DFT results

CaFeCoC2 [I-4m2] / r²SCAN / perceptual lightness L* 72 / redness (a*) -1 / CIE 1976 b* coordinate 4 / CIELAB chroma 4
CaAu3 [P6_3/mmc] / r²SCAN / perceptual lightness L* 87 / redness (a*) -2 / CIE 1976 b* coordinate 17 / CIELAB chroma 17
Sr3Ir2Sb3 [Cmcm] / r2SCAN+rVV10 / perceptual lightness L* 68 / redness (a*) 1 / CIE 1976 b* coordinate 4 / CIELAB chroma 4
BaPd8P4 [I4/m] / r²SCAN / perceptual lightness L* 79 / redness (a*) -1 / CIE 1976 b* coordinate 15 / CIELAB chroma 15